DFT results

orthorhombic TiSi<sub>2</sub> (Fddd), randomly distributed substitutional Al on Si sites, c = 6.2/100 per lattice site, or 9% relative to Si sites only, static ions, directional average; PBEsol + Kubo-Greenwood; ρ<sub>0</sub> 16.3 μΩ·cm; ratio of residual resistivity ρ<sub>0</sub> to defect content 2.6 μΩ cm per % of sites
Ru<sub>45</sub>Si<sub>30</sub>O<sub>25</sub> with an amorphous structure, rapidly cooled from the melt, vibrations excluded; LDA + Kubo-Greenwood on PBEsol geometries (remark: the same calculation in r2SCAN missed its lab check on glasses; the true value may be far higher, owing to localization; its elements have begun to separate, so it may depend on the cell's size; a learned potential made the glass); ρ<sub>res</sub> 321 μΩ·cm
orthorhombic NiSi (Pnma), randomly distributed substitutional W on Ni sites, c = 6.2/100 per lattice site, or 12% relative to Ni sites only, static ions, directional average; r2SCAN + Kubo-Greenwood on PBEsol geometries (remark: a cell changed shape, which a film might not allow); ρ<sub>0</sub> 148 μΩ·cm; ratio of residual resistivity ρ<sub>0</sub> to defect content 24 μΩ cm per % of sites
cubic Al (Fm-3m), randomly distributed substitutional Co on Al sites, 2.9 for every 100 sites of the host lattice, starting from ferromagnetic order, stationary atoms, mean over transport directions, conductivities of both spins summed; PBEsol + Kubo-Greenwood (remark: spin mixing could raise it); ρ<sub>0</sub> 9.3 μΩ·cm; ratio of residual resistivity ρ<sub>0</sub> to defect content 3.2 μΩ cm per % of sites
hexagonal Ru (P6<sub>3</sub>/mmc), randomly distributed substitutional Zr on Ru sites, concentration of 12.0 per 100 host sites, no thermal vibrations, isotropic average; r2SCAN + Kubo-Greenwood on PBEsol geometries; ρ<sub>0</sub> 53.5 μΩ·cm; ratio of residual resistivity ρ<sub>0</sub> to defect content 4.5 μΩ cm per % of sites
cubic NiAl (Pm-3m), randomly distributed substitutional P on Al sites, c = 6.1/100 per lattice site, or 12% relative to Al sites only, static ions, directional average; PBEsol + Kubo-Greenwood; ρ<sub>0</sub> 22.6 μΩ·cm; ratio of residual resistivity ρ<sub>0</sub> to defect content 3.7 μΩ cm per % of sites
Ti<sub>60</sub>B<sub>15</sub>N<sub>25</sub> with an amorphous structure, rapidly cooled from the melt, vibrations excluded; PBEsol + Kubo-Greenwood (remark: the same calculation in r2SCAN missed its lab check on glasses; some light atoms bonded to each other; a learned potential made the glass); ρ<sub>res</sub> 216 μΩ·cm
Ti<sub>36</sub>Si<sub>54</sub>O<sub>10</sub> with an amorphous structure, rapidly cooled from the melt, vibrations excluded; PBEsol + Kubo-Greenwood (remark: the same calculation in r2SCAN missed its lab check on glasses; glasses richer in Si come out far too low; not fully relaxed; a learned potential made the glass); ρ<sub>res</sub> 188 μΩ·cm
Ti<sub>54</sub>N<sub>36</sub>O<sub>10</sub> with an amorphous structure, rapidly cooled from the melt, vibrations excluded; PBEsol + Kubo-Greenwood (remark: the same calculation in r2SCAN missed its lab check on glasses; one sample is partly crystalline; a learned potential made the glass); ρ<sub>res</sub> 241 μΩ·cm
TiSi (Pnma), randomly placed Ti atoms on Si sites, 12.0 per 100 lattice sites, or 24% of the Si sites, begun with parallel moments, atoms at rest, averaged over directions, two spin channels in parallel; r2SCAN + Kubo-Greenwood on PBEsol geometries (remark: spin mixing could raise it; may be somewhat high, as the method gives the perfect crystal a resistivity too; the host has few or slow carriers, so it may be off severalfold; some moments ended antiparallel, which may not be the lowest order; the lattice partly rebuilt itself on relaxing; a cell changed shape, which a film might not allow; this functional tends to overestimate metals' moments; relaxed without spin); ρ<sub>0</sub> 193 μΩ·cm; ratio of residual resistivity ρ<sub>0</sub> to defect content 16 μΩ cm per % of sites
Sc<sub>2</sub>Al with an amorphous structure, rapidly cooled from the melt, vibrations excluded; PBEsol + Kubo-Greenwood (remark: the same calculation in r2SCAN missed its lab check on glasses; a learned potential made the glass); ρ<sub>res</sub> 197 μΩ·cm
cubic CoSi<sub>2</sub> (Fm-3m), randomly distributed substitutional Ar on Co sites, c = 2.9/100 per lattice site, or 9% relative to Co sites only, static ions, directional average; PBEsol + Kubo-Greenwood (remark: many defects may have changed form on relaxing); ρ<sub>0</sub> 89.4 μΩ·cm; ratio of residual resistivity ρ<sub>0</sub> to defect content 31 μΩ cm per % of sites
cubic Rh (Fm-3m), randomly distributed substitutional Sn on Rh sites, concentration of 5.8 per 100 host sites, no thermal vibrations, isotropic average; PBEsol + Kubo-Greenwood; ρ<sub>0</sub> 21.1 μΩ·cm; ratio of residual resistivity ρ<sub>0</sub> to defect content 3.7 μΩ cm per % of sites
Ti<sub>36</sub>Si<sub>24</sub>O<sub>40</sub> with an amorphous structure, rapidly cooled from the melt, vibrations excluded; PBEsol + Kubo-Greenwood (remark: the same calculation in r2SCAN missed its lab check on glasses; the true value may be far higher, owing to localization; glasses richer in Si come out far too low; its elements have begun to separate, so it may depend on the cell's size; a learned potential made the glass); ρ<sub>res</sub> 355 μΩ·cm
Ir<sub>65</sub>Ti<sub>35</sub> with an amorphous structure, rapidly cooled from the melt, vibrations excluded; PBEsol + Kubo-Greenwood (remark: the same calculation in r2SCAN missed its lab check on glasses; a learned potential made the glass); ρ<sub>res</sub> 161 μΩ·cm
cubic Ta (Im-3m), randomly distributed substitutional Ru on Ta sites, concentration of 6.0 per 100 host sites, no thermal vibrations, isotropic average; r2SCAN + Kubo-Greenwood on PBEsol geometries; ρ<sub>0</sub> 9.7 μΩ·cm; ratio of residual resistivity ρ<sub>0</sub> to defect content 1.6 μΩ cm per % of sites
Ru<sub>36</sub>W<sub>54</sub>N<sub>10</sub> with an amorphous structure, rapidly cooled from the melt, vibrations excluded; PBEsol + Kubo-Greenwood (remark: the same calculation in r2SCAN missed its lab check on glasses; a learned potential made the glass); ρ<sub>res</sub> 131 μΩ·cm
orthorhombic Co<sub>2</sub>Si (Pnma), oxygen atoms inserted at random interstitial positions, 3.1 for every 100 sites of the host lattice, starting from ferromagnetic order, stationary atoms, mean over transport directions, conductivities of both spins summed; r2SCAN + Kubo-Greenwood on PBEsol geometries (remark: not checked against measurements; may be somewhat high, as the method gives the perfect crystal a resistivity too; spin mixing could raise it; unreliable and perhaps mostly an artifact, as the method gives even the perfect crystal a sizable resistivity; the host has few or slow carriers, so it may be off severalfold; any ferromagnetism of this host is weak, and may not be real; this functional tends to overestimate metals' moments); ρ<sub>0</sub> 128 μΩ·cm; ratio of residual resistivity ρ<sub>0</sub> to defect content 41 μΩ cm per % of sites
cubic NiSi<sub>2</sub> (Fm-3m), randomly distributed substitutional F on Si sites, c = 5.8/100 per lattice site, or 9% relative to Si sites only, static ions, directional average; LDA + Kubo-Greenwood on PBEsol geometries (remark: many defects may have changed form on relaxing; not fully relaxed); ρ<sub>0</sub> 130 μΩ·cm; ratio of residual resistivity ρ<sub>0</sub> to defect content 22 μΩ cm per % of sites
Ti<sub>54</sub>Al<sub>36</sub>N<sub>10</sub> with an amorphous structure, rapidly cooled from the melt, vibrations excluded; PBEsol + Kubo-Greenwood (remark: the same calculation in r2SCAN missed its lab check on glasses; a learned potential made the glass); ρ<sub>res</sub> 203 μΩ·cm
HfN (Fm-3m), randomly placed Cu atoms on Hf sites, 12.0 per 100 lattice sites, or 24% of the Hf sites, atoms at rest, averaged over directions; LDA + Kubo-Greenwood on PBEsol geometries (remark: over 15% unsure, as the sampled cells differ; the lattice partly rebuilt itself on relaxing; not fully relaxed); ρ<sub>0</sub> 208 μΩ·cm; ratio of residual resistivity ρ<sub>0</sub> to defect content 17 μΩ cm per % of sites
Mo<sub>36</sub>Si<sub>24</sub>C<sub>40</sub> with an amorphous structure, rapidly cooled from the melt, vibrations excluded; PBEsol + Kubo-Greenwood (remark: the same calculation in r2SCAN missed its lab check on glasses; glasses richer in Si come out far too low; some light atoms bonded to each other; a learned potential made the glass); ρ<sub>res</sub> 245 μΩ·cm
cubic Ir (Fm-3m), randomly distributed substitutional Zn on Ir sites, concentration of 2.9 per 100 host sites, no thermal vibrations, isotropic average; LDA + Kubo-Greenwood on PBEsol geometries; ρ<sub>0</sub> 11.2 μΩ·cm; ratio of residual resistivity ρ<sub>0</sub> to defect content 3.9 μΩ cm per % of sites
tetragonal CuAl<sub>2</sub> (I4/mcm), randomly distributed substitutional Zn on Al sites, c = 11.9/100 per lattice site, or 18% relative to Al sites only, static ions, directional average; r2SCAN + Kubo-Greenwood on PBEsol geometries; ρ<sub>0</sub> 6.6 μΩ·cm; ratio of residual resistivity ρ<sub>0</sub> to defect content 0.55 μΩ cm per % of sites